compound, system, method, remark, ionization potential (IP) [eV]
gallium(II) sulfide, two-dimensional structure, PW91, -, 6.32
Sn2SO, "two-dimensional structure, -2% in-plane biaxial strain", RPBE, doubtful, 4.84
ZrSSe, two-dimensional structure, HSEsol, doubtful, 7.25
Pt3GeSe4, two-dimensional structure, optB88-vdW, doubtful, 5.72
Ge4P2BrCl, "two-dimensional structure, +1.5% in-plane uniaxial strain perpendicular to the shortest lattice vector", DFT (LDA), doubtful, 5.64
germanium selenide, "two-dimensional structure, +0.8% in-plane uniaxial strain perpendicular to the shortest lattice vector", HSE06@PBE, doubtful, 6.50
cadmium iodide, two-dimensional structure, HSE06@PBE, -, 6.85
PbMnCl2I2, "sheet, +2.4% biaxial strain in its plane", revPBE, -, 5.81